| Formula | System | Method | Remark | a<sub>iso</sub>(¹¹B) [MHz] | A<sub>dip</sub>(¹¹B) (A∥ = A<sub>iso</sub> + 2A_dip) [MHz] |
|---|---|---|---|---|---|
| c-boron nitride | B-site Ni (NiB), charge +1, spin 1, about Cs symmetry, nucleus: B with 4 N at 1.53 to 1.57 Å, 2.61 Å from the atom with the most spin, mean of 2 alike | HSE06 | in a test radical the isotropic part was over 25% off the all-electron value | -2.16 | 1.41 |